Calculated properties

HfO2 (polar orthorhombic, No. 29) doped with Lu and Ta on 12.5% and 12.5% of the cation sites respectively, stress-free, one quasi-random Hf24Lu4Ta4O64 cell, uniform polarization reversal through the tetragonal structure by DFT (PBEsol) (remark: the same calculation in r2SCAN+rVV10 missed its lab check; real films switch at far lower fields) => intrinsic coercive field from the path's steepest slope (forward) 15.7 MV/cm, intrinsic coercive field from the path's steepest slope (backward) 16.7 MV/cm
free-standing pristine monolayer 1H-NbS2 by rev-vdW-DF2 => work function 6.26 eV
(N2)_i in amorphous In–Ga–Zn–O (In:Ga:Zn = 5:1:6), at a site beside a void where it rests at charge 0 as an N2 molecule, with N bonded to Zn at 2.13 Å, and N bonded to In at 2.56 Å, Fermi level at the conduction band minimum, against N2 gas by HSE06 (relaxed in HSE06) (remark: a learned potential made the glass; not checked against measurements; without dispersion; one site in one model) => formation energy (charge 0) 1.40 eV
polar orthorhombic (Pca21) HfO2 with In on 18.8% of the cation sites and compensating vacancies on 4.69% of the O sites, stress-free, one quasi-random Hf26In6O61 cell by r²SCAN+rVV10 => mean Bader charge of In 2.00 e, mean Bader charge of Hf 2.73 e, mean Bader charge of O -1.36 e
the reaction SiFN(CH3)2* → N(CH3)2* + SiF* on IrSi(011) by non-spin-polarized r²SCAN+rVV10//rev-vdW-DF2 (remark: the same calculation in rev-vdW-DF2 missed its lab check; these minima needn't be the lowest) => forward barrier from the local minimum just before the transition state 0.508 eV, reverse barrier from the local minimum just after the transition state 0.214 eV
Mo(NH2)Br_ads → MoBr_ads + NH2_ads on Mo2N(001) (β phase, Mo/N surface termination) by r²SCAN+rVV10//rev-vdW-DF2 (remark: this method puts whole depositions too far uphill; the program warned about an electronic state) => reaction energy (each species adsorbed separately) 0.76 eV
gas-phase reaction Ti(vinyl)Cl3 → TiCl3 + vinyl by a collision-limit estimate on PBE0-D3(BJ) (remark: not checked against measurements) => log10 of an upper bound on the high-pressure rate constant in s⁻¹ (200 °C) -7.9, log10 of an upper bound on the high-pressure rate constant in s⁻¹ (300 °C) -3.3, log10 of an upper bound on the high-pressure rate constant in s⁻¹ (400 °C) -0.1
gaseous TeHMe, name: hydrido(methyl)tellurium by B2GP-PLYP-D3(BJ)//ωB97X-D3(BJ) (remark: not checked against measurements; the ion is at best metastable) => adiabatic electron affinity (the anion is in loosely held pieces) -0.11 eV, anion vertical detachment energy (the anion is in loosely held pieces) 2.02 eV
surface Al vacancy on Al/Ni-terminated NiAl(211) (CsCl structure), ideal cut by r²SCAN + transition-state theory with r²SCAN vibrations (remark: this method missed its lab check on pure metals' adatoms) => log10 of the defect's own diffusion coefficient in cm²/s at 300 °C (along [01-1]) -13.0, log10 of the surface mass-transport diffusivity δD in cm³/s at 100 °C (along [01-1], stoichiometric crystal) -36.4, log10 of the surface mass-transport diffusivity δD in cm³/s at 300 °C (along [01-1], stoichiometric crystal) -27.1, log10 of the surface mass-transport diffusivity δD in cm³/s at 400 °C (along [01-1], stoichiometric crystal) -24.5
CF3 elimination from gaseous (CF3)2CHOH⁺ yielding CF3CHOH⁺, parent molecule: hexafluoroisopropanol by ωB97M-V//ωB97X-D3(BJ) (remark: not checked against measurements) => dissociation energy at 0 K 0.67 eV
hydrogen-passivated silicon (111) surface outside the reaction site, reaction Br* + H* → HBr(g) (recombinative desorption) at two neighbouring top atoms (Ge-Br and Ge-H), 1.15 nm² cell by transition-state theory on r²SCAN+rVV10 (remark: this method missed its lab check on barriers; the products lie above the transition state) => log10 of the rate constant of crossing the barrier in s⁻¹ (400 °C) -4.1, log10 of the rate constant of crossing the barrier in s⁻¹ (600 °C) 0.0, log10 of the rate constant of crossing the barrier in s⁻¹ (800 °C) 2.5, log10 of the rate constant of crossing the barrier in s⁻¹ (1000 °C) 4.3
gaseous SiMe2(SMe), name: (methanethiolato)dimethylsilicon by binary-encounter-Bethe (BEB) theory on Hartree-Fock orbitals with an ωB97M-V threshold (remark: not checked against measurements) => peak total electron-impact ionization cross section 16.1 Å², electron energy at the peak of the ionization cross section 66 eV
substitutional N at the O site in amorphous InGaZnO4 quenched at 3 K/ps, at an O site originally bonded to Ga at 1.87 Å, Zn at 2.06 Å, In at 2.12 Å, Fermi level at the conduction band minimum, against ½N2 and ½O2 by DD-PBE0 (remark: a learned potential made the glass; not checked against measurements, and a related check on crystals missed; one site in one model) => formation energy (charge +1) 5.89 eV, formation energy (charge -1) 2.93 eV
Cu2O(100) with 5.6 bridging OH per nm² (a model of copper's native oxide), tricarbonyl(trimethylenemethane)ruthenium adsorbed on a full inhibitor layer of aniline (bound by aniline + OH* → C6H6N* + H2O; 4.2 per nm²), less one molecule per cell,, 1.43 nm² cell by optB88-vdW//r²SCAN+rVV10 (remark: not checked against measurements) => molecular adsorption energy (negative if bound) -0.84 eV
(0001) surface of AlN, three quarters of its topmost aluminum atoms capped by NH2 and the remainder by NH3, after exchanging 3.0 NH2 per square nanometer for fluorine, 1.00 nm² cell by r²SCAN+rVV10 (remark: the polar slab has an unscreened field) => mean Bader charge (added F bonded to 1 Al) -0.90 e, mean F-Al bond length (added F bonded to 1 Al) 1.710 Å
fluorite CaF2, Sn replacing Ca by r²SCAN with HSE06 band edges (remark: a further charge may be stable) => highest stable charge 2 e, lowest stable charge -4 e
cyclo-C(CH)CHCHCHCH adsorbed on Rh(211) by RPBE//rev-vdW-DF2 (remark: the same calculation in rev-vdW-DF2 missed its lab check) => formation energy (against CH4(g) and H2(g)) 7.29 eV
In-Ga-Zn oxide (amorphous, 2:2:1 metal atomic ratio), O atom (bonded to 1 In, 1 Ga and 1 Zn; 3.06 Å from the defect) at interstitial H (charge -1; as H on metal; nearest metals In at 1.7 Å, Ga at 2.5 Å, Ga at 2.6 Å, Zn at 3.2 Å and Ga at 3.3 Å) by DFT (r2SCAN) (remark: not checked against measurements; a learned potential made the glass; usually not the lowest form at this charge; includes a lasting rearrangement of the glass; without the cell's charged background, about 0.2 eV higher per unit of positive charge; with the core hole its sign may differ) => initial-state O 1s binding-energy shift (relative to its element's mean in the defect-free film) -0.65 eV, initial-state O 1s binding-energy shift (relative to the same atom without the defect) -0.02 eV
gas-phase reaction In(dmap) + H2O → In(OH) + Hdmap, dmap: 1-dimethylamino-2-propoxo by ωB97M(2)//PBE0-D3(BJ) (remark: not checked against measurements; the saddle lies below the separated products; the reactants first form a complex; the barrier from the reactants' complex may be much higher) => activation enthalpy at 298 K (one step, from separated reactants) -35.8 kJ/mol
clean Cu(111) surface, reaction Ru(tmm)(CO)3 → Ru(tmm)(CO)2* + CO* (Ru(tmm)(CO)3 = tricarbonyl(trimethylenemethane)ruthenium) at a full inhibitor layer of methanesulfonic acid (bound by MeSO3H → CH3SO3* + ½ H2; 5.4 per nm²), less one molecule per cell,, 1.48 nm² cell by rev-vdW-DF2//r²SCAN+rVV10 (remark: not checked against measurements; from a constrained structure, not a true saddle; the inhibitors move aside, over an unknown barrier; the reference layer relaxed to a lower form) => transition-state energy (relative to the separated reactants) 1.83 eV, activation barrier (from the adsorbed state) 2.27 eV, shift of the transition-state energy by the inhibitor (inhibited less uninhibited surface, each at its best site) 1.90 eV
scission of SiH3CH2CHCH2* into SiH2CH2CHCH2* and H* on Si-terminated MnP-type RhSi(011) (cell axes ordered b < a < c) by rev-vdW-DF2 (remark: not checked against measurements) => reaction energy (each species adsorbed separately) -1.17 eV
initially bare monoclinic HfO2(-111), then modified (O replaced by 2 Br: 0.8 per nm²), recoil ejection of Br from the surface, kick along the outward normal to the Br atom, which has 2 Br-Hf bonds to the surface and lies 0.20 Å below the highest atom, 1.31 nm² cell at 0 K by r²SCAN+rVV10 on r²SCAN geometries (remark: not checked against measurements) => frozen-atom removal energy (to take neutral Br far away with every atom frozen) 5.32 eV
Si-site C near the boundary between SiO2 and polar-face 4H-SiC, 0.8 Å into the 4H-SiC from interface 1, the Si face, (0001), of 4H-SiC against SiO2, at a site bonded to 3 C + 1 O by TASK (remark: one site in one model; a metastable level in HSE06; includes a wider rearrangement of the stack; its depth differs with its charge; the same calculation in HSE06 missed its lab check) => transition level above valence band of 4H-SiC (+2/+1) 0.30 eV, transition level above valence band of 4H-SiC (+1/0) 0.02 eV
CHCH(O)CHC* + O* → CCHCH(C)O* + OH* step on the (111) surface of Ir by RPBE//rev-vdW-DF2 (remark: a much lower path may exist) => activation barrier from the separately adsorbed reactants 1.45 eV